DFT results

Calculations on a C-for-N substitution (C<sub>N</sub>) in β-silicon nitride (-1 charged defect at the 2c N site on the threefold rotation axis) with PBEsol yield a C self-force constant along the softest principal axis of 7.2 eV/Å², a C self-force constant in the principal direction of intermediate stiffness of 44.6 eV/Å² and a largest eigenvalue of the on-site force-constant matrix of C of 44.6 eV/Å².
Calculations on LiPtAl2 [Fm-3m] (r2SCAN structure) with r2SCAN yield a Fermi velocity averaged over the Fermi surface of 11.2 ×10⁵ m/s.
Calculations on an isolated system of one neutral beryllium atom and one neutral copper atom (lowest-lying electronic state obtained) with scalar-relativistic r2SCAN yield a ΔE from the lowest to the next-lowest electronic configuration found at R = 0.4 Å of 0.32 eV, a ΔE from the lowest to the next-lowest electronic configuration found at R = 0.45 Å of 0.34 eV, a ΔE from the lowest to the next-lowest electronic configuration found at R = 0.5 Å of 0.33 eV, a ΔE from the lowest to the next-lowest electronic configuration found at R = 0.6 Å of 0.06 eV, a ΔE from the lowest to the next-lowest electronic configuration found at R = 0.7 Å of 0.73 eV and a ΔE from the lowest to the next-lowest electronic configuration found at R = 0.8 Å of 0.22 eV.
Calculations on hexafluorobutadiene adsorbed on Si(111), with one CH3 on each top Si atom (intact molecule, surface coverage 0.87 nm^-2) with rev-vdW-DF2//r2SCAN+rVV10 (remark: not checked against measurements) yield an electronic adsorption energy ΔE<sub>ads</sub>, exothermic negative of -0.29 eV.
With HSE06-D3(BJ)//r2SCAN+rVV10, we obtain for the reaction Ru(dmpd)2 → Ru(dmpd)* + dmpd* (Ru(dmpd)2 = bis(2,4-dimethylpentadienyl)ruthenium) on amorphous HfO<sub>2</sub> surface with an OH density of 6.7 nm⁻² (in-plane cell area 1.19 nm²) (remark: not checked against measurements; one patch of a glass that a learned potential made; other bonds change too) an E(adsorbed products) − E(separated reactants) of 0.80 eV.
With transition-state theory on r2SCAN+rVV10, we obtain for WCl5 adsorbed on a full inhibitor layer of bis(dimethylamino)dimethylsilane (bound by SiMe2(NMe2)2 → SiC4H12N* + C2H6N*; 1.3 per nm²) on bare W(110) (1.48 nm² cell) (remark: not checked against measurements; it binds more strongly between the inhibitors; the adsorbed precursor is ionized, so this holds only at about one per cell; with estimated vibrations) an Arrhenius parameter E<sub>a</sub> of molecular desorption at 400 °C of 1.34 eV, a log₁₀ of the Arrhenius prefactor for desorption of the intact molecule, in s⁻¹, at 400 °C of 17.0, a lg(k<sub>des</sub>/s⁻¹), molecular desorption, T = 250 °C of 4.0, a lg(k<sub>des</sub>/s⁻¹), molecular desorption, T = 400 °C of 7.0 and a lg(k<sub>des</sub>/s⁻¹), molecular desorption, T = 550 °C of 8.8.
With RPBE-D3//r2SCAN+rVV10, we obtain for atomic H adsorbed on graphite(0001) (surface concentration 0.77E14 cm-2) (remark: not checked against measurements) an electronic adsorption energy ΔE<sub>ads</sub>, exothermic negative of -0.80 eV and a ΔE<sub>ads</sub> relative to ½ H<sub>2</sub>(g) of 1.49 eV.
With PBEsol, we obtain for B2 ScRu a unit-cell edge length a of 3.1671 Å. Experimentally, ScRu (Pm-3m) has a = 3.203 Å (CsCl type).
Calculations on the overall reaction WCl<sub>6</sub>(g) + 7 SiHCl<sub>3</sub>(g) = WSi<sub>2</sub>(s) + 5 SiCl<sub>4</sub>(g) + 7 HCl(g) with rev-vdW-DF2 (remark: this method missed its lab check, putting depositions too far uphill) yield a reaction energy from total electronic energies of 1.07 eV, a ΔG at 200 °C with each gas at 1 bar of -1.16 eV, a ΔG at 300 °C with each gas at 1 bar of -1.59 eV and a ΔG at 400 °C with each gas at 1 bar of -2.03 eV.
Calculations on the gas-phase ion-pair formation e⁻ + Ti(SiH3)(OMe)3 → Ti(OMe)3⁺ + SiH3⁻ + e⁻ with r2SCAN-D4//ωB97X-D3(BJ) (remark: not checked against measurements) yield a minimum energy thermochemically required for the reaction at 0 K of 7.23 eV.
With HISS, we obtain for a Si self-interstitial (Si<sub>i</sub>) in low quartz (silica) (spin state with total moment 0 μB for defect charge +2 and 1 μB for defect charge +1, metastable form of the defect at charge +2) (remark: such values missed their lab check) a vertical transition energy for radiative electron capture, initial charge state +2 of 1.89 eV, a vertical photoionisation energy for electron release from charge state +1 of 7.14 eV, a photon energy of vertical emission on hole capture at charge +1, if radiative of 1.83 eV and a vertical optical transition energy for hole ionization at q = +2 of 7.09 eV.
Calculations on the gas-phase reaction GeCp2 + H2O → GeCp(OH) + CpH with PBE0-D3(BJ) yield a magnitude of the imaginary vibrational frequency at the first-order saddle point of 1117 cm-1, an O···H separation in the TS structure for the bond undergoing scission of 1.267 Å, a Ge···C separation in the TS structure for the bond undergoing scission of 3.521 Å, a C-H distance of the forming bond at the TS of 1.379 Å and a Ge-O distance of the forming bond at the TS of 1.975 Å.
Calculations on a N self-interstitial next to the H interstitial (N<sub>i</sub>–H<sub>i</sub>) in wurtzite gallium nitride [P6<sub>3</sub>mc] (charge +1, spin 1/2, about C1 symmetry, nucleus: Ga with 4 N at 1.91 to 1.92 Å, 1.91 Å from the atom with the most spin) with DD-PBE0 on HSE06 geometries yield a ⁶⁹Ga nuclear quadrupole coupling eQV_zz/h of 21.5 MHz and a net unpaired spin inside the atomic Voronoi polyhedron of -0.003 electrons.
With rev-vdW-DF2, we obtain for SiCl<sub>2</sub>* ⟶ SiCl* + Cl* at the Si-terminated (011) facet of PtSi (lattice constants b < a < c) (remark: this method missed its lab check) an activation barrier relative to the adsorbed reactant of 0.37 eV and an apparent activation energy relative to the gas-phase reactant of -1.75 eV.
With optB88-vdW//rev-vdW-DF2, we obtain for the reaction MoOCl<sub>4</sub>* + Zn* → MoOCl<sub>3</sub>* + ZnCl* on the Mo(110) surface (remark: this method puts whole depositions too far uphill) a reaction energy at infinite separation of the adsorbed species of -0.47 eV.
Calculations on the reaction SiI2OC(CH3)(CHC(CH3)(O))* → SiIOC(CH3)(CHC(CH3)(O))* + I* on Co/Si-terminated CoSi(100) with rev-vdW-DF2 (remark: not checked against measurements; an adsorbate has partly split; close to its periodic image, so may depend on the cell's size) yield a reaction energy at infinite separation of the adsorbed species of -0.40 eV.
With PBEsol, we obtain for the impurity-diffusion jump of one copper atom into a neighboring ruthenium vacancy in hexagonal ruthenium [P6<sub>3</sub>/mmc] (2.64 Å hop along (0.33, 0.67, 0.5) in fractional coordinates) (remark: not checked against measurements) a saddle-point energy relative to the initial state of 1.33 eV.
With LAK on r2SCAN geometries, we obtain for an O atom (bonded to 1 In, 2 Ga and 2 Zn; 3.69 Å from the defect) at an O vacancy (charge +2; the missing O was bonded to 1 In and 2 Zn; nearest metals Zn at 1.9 Å, Zn at 2.3 Å, In at 2.4 Å, Zn at 3.3 Å and In at 3.3 Å) in amorphous InGaZnO<sub>4</sub> quenched at 270 K/ps (remark: such values missed their lab check; a learned potential made the glass) a ¹⁷O quadrupolar coupling constant C_Q of 2.85 MHz.
With LAK ΔSCF on r2SCAN geometries, we obtain for the metal atom (of those within 4 Å) whose 1s level changes most at an O vacancy (charge +2) in a-InGaZnO (In:Ga:Zn = 2:1:1) (remark: not checked against measurements; a learned potential made the glass; some sites include a lasting rearrangement of the glass) a dispersion (1 s.d.) of gallium 2p core-level shifts among the 4 such sites occupied by gallium of 0.52 eV and a dispersion (1 s.d.) of indium 3d core-level shifts among the 13 such sites occupied by indium of 0.42 eV.
With HSE06, we obtain for B on Se's site in cristobalite-like GeSe2 [I-42d] (remark: this charge state isn't settled) a shortest B–Se bond length, q = -1 of 1.91 Å, a Δr(B) from the lattice site, q = -1 of 1.31 Å, a shortest B–Se bond length, q = -3 of 1.83 Å and a Δr(B) from the lattice site, q = -3 of 0.48 Å.
Calculations on an isolated 0.94 nm thick (110) slab of cubic tantalum [Im-3m] (4 monolayers) with r2SCAN yield a relaxed interlayer distance between layers 1 and 2 from the top of 2.227 Å, a relaxed interlayer distance between layers 2 and 3 from the top of 2.340 Å and a relaxed interlayer distance between layers 3 and 4 from the top of 2.227 Å.
Calculations on the etch step HBr(g) → Br (on 1 Ti) + H (on 1 O) (HBr splitting its H-Br bond, starting over Ti and O) on fluorinated anatase TiO2(001), with 4.7 terminal F per nm² (1.28 nm² slab cell) with ωB97M-V//r2SCAN+rVV10 (remark: not checked against measurements; a higher saddle may lie on the way; the saddle covers only a later part of the step; the saddle covers only part of the step) yield a reverse barrier of 0.80 eV.
With ωB97M-V//ωB97X-D3(BJ), we obtain for the gas-phase ligand exchange TiCpCl3 + Al(CH3)3 → Ti(CH3)CpCl2 + Al(CH3)2Cl (remark: not checked against measurements) an enthalpy of the singlet transition state for step 2 of 2 relative to the separated reactants at 298 K of -4.9 kJ/mol.
Calculations on surface decomposition of Al(CH<sub>3</sub>)<sub>2</sub>ClI* to Al(CH<sub>3</sub>)<sub>2</sub>Cl* + I* on the Al termination of Al<sub>3</sub>Ti(110) with rev-vdW-DF2 (remark: this method missed its lab check) yield an activation barrier relative to the adsorbed reactant of 0.48 eV.